DFT results

With r²SCAN, we obtain for a self-trapped electron in kyawthuite (bismuth antimonate) (C2/c, No. 15) an energy level below the conduction band minimum of 0.95 eV and a strain energy of the distorted lattice of 0.95 eV.

Calculations on Mg on In's site in In2AlN3 (Cmc21) (in equilibrium with the phases into which the crystal would decompose) with r2SCAN with HSE06 band edges (remark: further charges may be stable) yield a formation energy E_f of the defect with charge 0 for a Fermi level at the top of the valence band of 1.77 eV and a formation energy E_f of the defect with charge -1 for a Fermi level at the top of the valence band of 2.19 eV.

With r²SCAN, we obtain for a (0 1 0)-oriented FeCoB surface (Fmmm, No. 69) (top layer half a plane of Fe, then 2 B) an electron work function of 4.8 eV.

Calculations on O_{P} in K4BeP2 (R-3m, No. 166) with r2SCAN+rVV10 with HSE06 band edges yield a zero-phonon energy for hole capture at a centre of charge 0 of 1.53 eV, a lattice relaxation energy for hole capture by the 0 charge state of 0.64 eV, a free-to-bound emission peak (radiative hole capture, initial q = 0) of 0.89 eV and a luminescence band width at 300 K for capture of a hole by the defect with charge 0 of 0.44 eV.

Calculations on a (0 0 1)-oriented orthorhombic barium metaniobate surface (C222_1, No. 20) (top layer half a plane of O, then O) with r²SCAN yield a displacement of surface oxygen atoms away from the middle of the slab of 0.17 Å.

With HSE, we obtain for the (001) surface of Mn2FeWO6 (P1) (ending in Fe over 3 O, from the bulk band edges) a conduction band minimum below the vacuum level of 2.8 eV.

With r²SCAN, we obtain for a (1 0 0)-oriented C15 SrAl2 surface (top layer half a plane of Sr, then 2 Al) a mean of the two principal surface stresses (tension positive) of 0.4 N/m.

Calculations on As on Se's site in BiSiSe3 (R-3) with HSE yield a charge-state transition level (0/-) referenced to the VBM of 0.02 eV and a charge-state transition level (0/-) under the CBM of 1.28 eV.

With r²SCAN, we obtain for Tb6Dy3Tm2Th (C2/m, No. 12) a shortest Tb–Tb distance of 3.53 Å, a NN Tb–Th separation of 3.53 Å, a shortest Dy–Dy distance of 3.54 Å and a NN Tb–Tm separation of 3.54 Å.

With r²SCAN, we obtain for a (1 1 0)-oriented TiCoPtZn surface (F-43m, No. 216) (top layer TiCoPtZn, then TiCoPtZn) a surface energy σ of 2.1 J/m^2.

Calculations on a (0 1 1)-oriented Sr2ZnF6 surface (Cmce, No. 64) (top layer half a plane of Sr, then 3 F, half a plane of Sr, ZnF4 (out of Zn2F6) and 2 Sr, from the bulk band edges) with r²SCAN yield a conduction band minimum below the vacuum level of -0.2 eV.

Calculations on V_{O} in andalusite (Al2SiO5) (on the 4g position, fractional coordinates 0.08, 0.14, 0) with r2SCAN with HSE06 band edges (remark: further charges may be stable) yield a luminescence band width at 300 K for capture of a hole by the defect with charge +1 of 0.98 eV.